Calculated properties

## Sn₂CrBa₃O₉ (space group C2/m)
HSE06 results
optical dielectric constant: 4.79
optical refractive index: 2.19
double refraction: 0.099
below-bandgap Fresnel reflectance: 0.139
electronic polarisability: 26.8 Å³ per formula unit

## Ga₂BiOF₇ (space group Imm2)
r2SCAN results
remark: without LO-TO splitting
highest phonon wavenumber at q = 0 (without LO–TO splitting): 676 1/cm

## rock-salt ZnO
r2SCAN results
convex hull distance ΔE_hull: 103 meV per atom
cohesive energy per atom: 3.69 eV/atom
calculated density: 6.96 g/cc
lab value: density = 6.91 g/cm³ (rock salt); ZnO (P63mc): cohesive energy = 174 kcal/mol (four-coordinate structure)

## BeCdSe₂ (space group I4̄2d)
r2SCAN results
ω_max: 503 1/cm
zone-center wavenumber νLO of the highest longitudinal mode: 503 1/cm
⟨ωph⟩: 214 1/cm
Debye temp. (from avg. phonon frequency): 411 K
largest phonon DOS gap: 199 1/cm
zero-point energy (ZPE): 39.8 meV per atom

## Ba₇BiB₆O₁₈ (space group R3̄)
r2SCAN results
vibrational free energy at 50 K: 79 meV per atom
vibrational free energy at 100 K: 76 meV per atom
vibrational free energy at 200 K: 63 meV per atom
vibrational free energy at 298 K: 42 meV per atom
vibrational free energy at 600 K: -55 meV per atom
vibrational free energy at 1000 K: -236 meV per atom

## Zn₂MgSc (space group Fm3̄m)
r2SCAN results
plasma frequency: 5.7 eV
root mean square electron velocity on the Fermi surface: 0.82 ×10⁶ m/s
total DOS at the Fermi level (both spins): 0.32 per eV per atom
dimensionless electron–phonon coupling (EPC) strength λ: 0.26
transport EPC parameter: 0.27
phonon energy at which the cumulative transport electron-phonon coupling reaches half its total: 15 meV

## SrCaMg2Sn2 (space group P3m1), electrons
HSE06 + SOC results
S (600 K, doping 1e+18 cm⁻³): -41 μV K⁻¹
S (600 K, doping 1e+19 cm⁻³): -42 μV K⁻¹
S (600 K, doping 1e+20 cm⁻³): -47 μV K⁻¹
S (600 K, doping 1e+21 cm⁻³): -42 μV K⁻¹

## SnCuYSeS₂ (space group Cmcm), conduction-band electrons
r²SCAN + SOC results
remark: The undoped crystal's own electrons and holes change the coefficient by 10 μV/K or more up to 10¹⁸ per cm³ at 900 K, and the second set's often at heavier doping and lower temperature too. Those values hang on the gap, and on giving electrons and holes the same relaxation time. r2SCAN usually makes a gap too narrow. HSE06 gives these bands a gap of 1.69 eV
maximum PF/τ at 300 K: 15 ×10¹⁰ W/(m K² s)
maximum PF/τ at 600 K: 30 ×10¹⁰ W/(m K² s)
maximum PF/τ at 900 K: 46 ×10¹⁰ W/(m K² s)